First-principles data

Within HSE06@PBE, ordered Al₀.₅Ga₀.₅N (#156) is found to have a calculated VBM–CBM gap of 3.9 eV.
Within GW (G₀W₀@PBEsol), cubic GaN is found to have a calculated VBM–CBM gap of 2.9 eV. Experimentally, it has a band gap of 3.3 eV (zincblende, extrapolated to 0 K).
Within RPBE, PbGe (I-4m2) is found to have a calculated VBM–CBM gap of 0.0 eV.
Ge2TeSe (R3m) (-3% biaxial strain in the (0001) plane) was studied in PBE0, where its calculated VBM–CBM gap equals 0.5 eV.
Within non-SCC DFTB (tight binding), w-BN is found to have a calculated VBM–CBM gap of 8.8 eV. Experimentally, BN (h-BN, P63/mmc) has a band gap of 5.97 eV (approximate).
B1 NdS (+1.2% uniaxial strain along [001]) was studied in PBEsol+U, where its calculated VBM–CBM gap equals 0.0 eV. Experimentally, unstrained NdS (NaCl type, Fm-3m) has a band gap of 0 eV (a metal, no gap).
Mg2GeSiN4 (Pc) was studied in HSEsol, where its calculated VBM–CBM gap equals 4.9 eV.
Within DFT (PBE), marcasite FeS₂ (+1.6% uniaxial strain along [001]) is found to have a calculated VBM–CBM gap of 1.1 eV.
CuScO₂ (#187) (at 5 GPa) was studied in DFT (PBE), where its calculated VBM–CBM gap equals 0.0 eV. As measured, CuScO2 (phase not stated) at ambient pressure has an optical gap of 3.3 eV.
Within r2SCAN meta-GGA, V (#229) is found to have a calculated VBM–CBM gap of 0.0 eV. As measured, V (Im-3m) has a band gap of 0 eV (a metal, no gap).
A sheet of MoSSe was studied in DFT (PBE), where its calculated VBM–CBM gap equals 1.7 eV.
ordered Sn₀.₂₅Ge₀.₇₅Se (#9) was studied in HSE06 hybrid DFT, where its calculated VBM–CBM gap equals 1.1 eV.
ordered Sn₀.₇₅Ge₀.₂₅O (#8) was studied in r2SCAN+rVV10, where its calculated VBM–CBM gap equals 1.6 eV.
Within DFT-LDA, cuprite (Cu₂O) (+1.6% biaxial strain in the (110) plane) is found to have a calculated VBM–CBM gap of 0.4 eV. Measurements on unstrained Cu2O (cuprite, Pn-3m) find a band gap of 2.06 eV.
zinc-blende AlN was studied in GW (G₀W₀@LDA), where its calculated VBM–CBM gap equals 4.8 eV. In experiments on it, the band gap is 5.4 eV (zincblende, indirect).
Li₂NbBiO₆ (#148) (-0.75% uniaxial strain along [0001]) was studied in PBE0@PBE, where its calculated VBM–CBM gap equals 3.7 eV.
ZrTe2 (P63/mmc) was studied in r2SCAN+rVV10, where its calculated VBM–CBM gap equals 0.0 eV.
Within WC, NaAuCl₂ (#123) (on the lattice of NaAgCl2) is found to have a calculated VBM–CBM gap of 0.0 eV.
Nb4AlC3 (P63/mmc) (-1.5% biaxial strain in the (11-20) plane) was studied in r2SCAN meta-GGA, where its calculated VBM–CBM gap equals 0.0 eV. When unstrained Nb4AlC3 (Ti4AlN3 type, P63/mmc) is measured, the band gap is 0 eV (metallic, no gap).
Within DFT (PBE), ordered Sr₃Si₀.₅Ge₀.₅O (#51) (+2.4% biaxial strain in the (001) plane, other dimensions held) is found to have a calculated VBM–CBM gap of 0.3 eV.
orthorhombic InS (-2.25% biaxial strain in the (001) plane) was studied in PBE0, where its calculated VBM–CBM gap equals 2.3 eV. In the lab, unstrained InS (β, orthorhombic, Pnnm) shows a band gap of 2.07 eV (indirect).
Within DFT (PBEsol), Cd3SeTe2 (Cm) (+1% uniaxial strain along [001]) is found to have a calculated VBM–CBM gap of 0.4 eV.
Within GW (G₀W₀@LDA), tetragonal BaTiO3 (P4mm) is found to have a calculated VBM–CBM gap of 3.3 eV. In experiments on BaTiO3 (P4mm), the band gap is 3.25 eV.
In2GaAlS6 (R3) was studied in HSE06@PBE, where its calculated VBM–CBM gap equals 1.6 eV.